bare (0001)-oriented cobalt surface, surface Co atom (bonded to H and 9 Co, and to S of the adsorbate; 0.1 Å above the adsorbate-free surface's top heavy atom) beside the adsorbed product of the step EtSH → SEt* + H* (EtSH dissociates at a bond to H), coverage 1.19 × 10¹⁴ cm⁻²
functional: r2SCAN+rVV10
remark: the product may have lower forms
cobalt–hydrogen bond length: 1.73 angstrom
d_min(Co–Co): 2.44 angstrom
Co-Co bond length (max): 2.55 angstrom
surface–adsorbate Co–S bond length: 2.27 angstrom

CoSi2(111) without adsorbates, its outer trilayer consisting of one Co plane between two Si planes, surface Co atom (bonded to H and 7 Si; 0.6 Å below the adsorbate-free surface's top heavy atom) beside reacted SiH2(NHtBu)2 (split into C8H21N2Si (on Co and Si) and H (on Co and Si)), coverage 0.91 × 10¹⁴ cm⁻²
functional: r2SCAN+rVV10
remark: other products may be lower
cobalt–hydrogen bond length: 1.60 angstrom
shortest Co–Si bond length: 2.23 angstrom
largest bonded Co–Si distance: 2.38 angstrom